Calculated properties

* Hf₂Pd₂InSb in I4̄2d, (101) facet, HfSb termination above Pd, from the bulk band edges: DFT (r2SCAN) VBM depth below vacuum 4.18 eV
* strontium thiocyanate in C2/c, nitrogen self-interstitial: r2SCAN with HSE06 band edges (3-/2-) CTL above the VBM 4.28 eV, (3-/2-) CTL below the CBM 0.73 eV
* Sn₂H₃CPO₃Cl₂ in P1̄, (011̄) facet, SnH termination above Cl, from the bulk band edges: r2SCAN+rVV10 VBM depth below vacuum 6.03 eV
* CaFe2O4-type strontium scandate, (101) facet, half a plane of O termination above Sc, from the bulk band edges: hybrid DFT (HSE06) electron affinity χ 1.75 eV
* rock-salt lead monoselenide, substitutional fluorine impurity at the selenium site: hybrid DFT (HSE06) (remark: further charges may be stable) (0/+) CTL above the VBM 0.72 eV, donor ionization energy (0/+) 0.00 eV
* ScSbTe3 in Pnma, Sn on Sb's site: r2SCAN+rVV10 with HSE06 band edges acceptor ionization energy (-/0) 0.01 eV, (-/0) CTL below the CBM 1.14 eV
* 3C-aluminium nitride, substitutional magnesium impurity at the aluminum site: r2SCAN with HSE06 band edges (remark: further charges may be stable) acceptor ionization energy (-/0) 1.30 eV, (-/0) CTL below the CBM 3.25 eV [measured: AlN (phase not stated): defect level above the valence band 0.5 eV (for Mg, 10 K, acceptor, approximate, photoluminescence); AlN (wurtzite, P63mc): defect level above the valence band 510 meV (for Mg, acceptor activation energy)]
* CaZr2F10 in C2/c, F vacancy, site 4e at 0 0.32 0.25, in the growth that favours it most: r2SCAN with HSE06 band edges defect formation energy at mid-gap -1.15 eV
* C₁₆H₁₄N₂O₄Pb in C2/c, (010) facet, 2 H termination above 2 H and C₂N₂, from the bulk band edges: r2SCAN+rVV10 electron affinity χ 2.95 eV
* Nb2PS10 in P21212, As on S's site, site 4c at 0.17 0.11 0.6: r2SCAN+rVV10 with HSE06 band edges 300 K emission peak width (FWHM) for capture of a VBM hole by the -1 charge state 0.28 eV
* orthorhombic calcium metatantalate, (010) facet, half a plane of CaO₂ termination above O, from the bulk band edges: hybrid DFT (HSE06) electron affinity χ 2.79 eV
* AgOF in P1̄, (010) facet, F termination above Ag: DFT (r2SCAN) surface relaxation Δz of the outer F atoms (relative to the slab center, outward positive) -0.19 angstrom
* Sr₂PtCuP₂ in P6̄m2, (101̄1) facet, Cu termination above P: DFT (r2SCAN) work function 3.83 eV
* chalcopyrite copper gallium ditelluride, tellurium-on-gallium antisite defect: r2SCAN+rVV10 with HSE06 band edges unpaired-spin count for q = +1 0.00, unpaired-spin count for q = 0 1, unpaired-spin count for q = -1 0.00, unpaired-spin count for q = -2 1, unpaired-spin count for q = -3 0.00
* LiBa₃Ru₂O₉ in Cmcm, (110) facet, Li₁.₅Ba (out of Li₂Ba₂) termination above O, from the bulk band edges: DFT (r2SCAN) electron affinity χ 3.53 eV
* t-zirconium oxide, substitutional palladium impurity at the zirconium site: r2SCAN with HSE06 band edges (2-/0) CTL above the VBM 2.76 eV, (2-/0) CTL below the CBM 2.95 eV, (3-/2-) CTL above the VBM 3.90 eV, (3-/2-) CTL below the CBM 1.80 eV, (4-/3-) CTL above the VBM 4.26 eV, (4-/3-) CTL below the CBM 1.45 eV
* CaCN2 in Pnma, (100) surface, ending in N over C, from the bulk band edges: DFT (r2SCAN) electron affinity χ 0.95 eV
* Sr₃BiO₆ in R3̄, (112̄3) facet, O termination above Bi: DFT (r2SCAN) work function 5.61 eV
* GaAl3N4 in Pm, interstitial H: DD-RSH-CAM (-/+) CTL above the VBM 3.66 eV, (-/+) CTL below the CBM 2.04 eV
* Ba₅Sb₄ in Cmce, substitutional nitrogen impurity at the antimony site, site 8f at 0 0.11 0.61, in the growth that favours it most: r2SCAN+rVV10 with HSE06 band edges (remark: further charges may be stable) defect formation energy at mid-gap 2.40 eV
* MgCdSi2As4 in I-4, As vacancy: hybrid DFT (HSE06) (2+/3+) CTL above the VBM 0.13 eV, (2+/3+) CTL below the CBM 1.75 eV, (+/2+) CTL above the VBM 0.18 eV, (+/2+) CTL below the CBM 1.71 eV, (0/+) CTL above the VBM 0.71 eV, donor ionization energy (0/+) 1.18 eV
* anatase titanium(IV) oxide, diffusion of the In_Ti-V_Ti complex, q=-5: hybrid DFT (HSE06) (remark: The guest and the vacancy have formal charges of one sign, so they may repel, and be kept together only by the definition) Em along [0 1 0] 2.24 eV, peak energy of the highest guest-atom jump 2.01 eV
* gamma-titanium monoaluminide in P4/mmm, dilute Ru dopant: DFT (r2SCAN) (remark: it replaces Al; with a chemical potential of -0.74 eV for the replaced atom) heat of solution with respect to the pure elemental solute -0.97 eV
* rock-salt CsF in Fm-3m, (210) surface, ending in CsF over CsF, from the bulk band edges: DFT (r2SCAN) electron affinity χ -0.37 eV